DFT results

Q: What does r2SCAN+rVV10 give for Ir(Al) in cubic AlSb (remark: the spin is unsure)?
A: The unpaired electrons (charge +2) is 0.0, the unpaired electrons (charge +1) is 1, the unpaired electrons (charge 0) is 0.0, the unpaired electrons (charge -1) is 1, the local moment on the Ir atom (charge +1, in its PAW sphere) is 0.39 μB and the local moment on the Ir atom (charge -1, in its PAW sphere) is 0.43 μB.

Q: What does r2SCAN+rVV10 give for W(i) in Ge4SSe3 (P-1) (ordered alloy) (remark: the spin is unsure; a lower state may be missing)?
A: The unpaired electrons (charge +4) is 2, the unpaired electrons (charge +3) is 3, the unpaired electrons (charge +2) is 2, the unpaired electrons (charge +1) is 1, the unpaired electrons (charge -2) is 0.0 and the unpaired electrons (charge -3) is 1.

Task: estimate the r²SCAN result for B on P's site in InAlP2 (P-4m2) (remark: the spin is unsure).
Answer: unpaired electrons (charge -1) 1, unpaired electrons (charge -2) 0.0 and local moment on the B atom (charge -1, in its PAW sphere) 0.19 μB

Q: What does r²SCAN give for Be(Hf) in hafnon (HfO4Si)?
A: The unpaired electrons (charge +2) is 0.0, the unpaired electrons (charge -1) is 1 and the unpaired electrons (charge -2) is 0.0.

Task: estimate the r²SCAN result for Mn(i) in C40 MoSi2 (remark: a lower state may be missing).
Answer: unpaired electrons (charge -1) 2, unpaired electrons (charge -2) 1, local moment on the Mn atom (charge -1, in its PAW sphere) 1.54 μB and local moment on the Mn atom (charge -2, in its PAW sphere) 0.94 μB

Task: estimate the r²SCAN result for Be on Ga's site in α-Ga2O3 (R-3c).
Answer: unpaired electrons (charge +3) 0.0, unpaired electrons (charge +2) 1, unpaired electrons (charge +1) 0.0, unpaired electrons (charge -1) 0.0 and local moment on the Be atom (charge +2, in its PAW sphere) 0.00 μB

Q: What does r²SCAN give for Li on Ti's site in tetragonal PbTiO3 (P4mm)?
A: The unpaired electrons (charge -2) is 1 and the unpaired electrons (charge -3) is 0.0.

Q: What does r2SCAN+rVV10 give for Ag(Ga) in zinc-blende GaSb (F-43m) (remark: the spin is unsure)?
A: The unpaired electrons (charge -1) is 1, the unpaired electrons (charge -2) is 0.0 and the local moment on the Ag atom (charge -1, in its PAW sphere) is 0.07 μB.

Q: What does r²SCAN give for K(B) in c-AsB?
A: The unpaired electrons (charge +1) is 1, the unpaired electrons (charge 0) is 0.0, the unpaired electrons (charge -1) is 1, the unpaired electrons (charge -2) is 0.0 and the local moment on the K atom (charge -1, in its PAW sphere) is 0.01 μB.

Q: What does r2SCAN+rVV10 give for interstitial Cr in Al2SbAs (P-4m2) (an ordered alloy) (remark: a lower state may be missing)?
A: The unpaired electrons (charge +2) is 4, the unpaired electrons (charge +1) is 5, the local moment on the Cr atom (charge +2, in its PAW sphere) is 3.42 μB and the local moment on the Cr atom (charge +1, in its PAW sphere) is 3.68 μB.

Task: estimate the r²SCAN result for interstitial Pd in cubic Sc2O3 (Ia-3) (remark: the spin is unsure; a lower state may be missing).
Answer: unpaired electrons (charge +4) 0.0, unpaired electrons (charge +3) 1, unpaired electrons (charge +2) 2, unpaired electrons (charge +1) 1, unpaired electrons (charge 0) 0.0 and local moment on the Pd atom (charge +3, in its PAW sphere) 0.51 μB

Task: estimate the r²SCAN result for W(Ba) in rhombohedral BaO3Ti (remark: the spin is unsure).
Answer: unpaired electrons (charge +4) 0.0, unpaired electrons (charge +3) 1, unpaired electrons (charge +2) 0.0 and local moment on the W atom (charge +3, in its PAW sphere) 0.81 μB